First-principles data

compound	symmetry	case	functional	remark	substitutional energy [eV]
Na2MnTeO6	R3	Se substituting for O (3-fold site), 1 in 24	MS-B86bl	doubtful: it includes the strain energy of another functional's geometry	3.14
AlB2-type titanium diboride	-	arsenic on the titanium site, 1 in 8	MACE-MPA-0 (machine-learned potential)	-	7.22
β-molybdenum digermanide	No. 139	tantalum on the molybdenum site, 1 in 9	r²SCAN	-	0.00
MgCu2SiS4	Pmn21	Mo substituting for Mg, 1 in 4	r2SCAN+D3(BJ)-ATM	-	4.28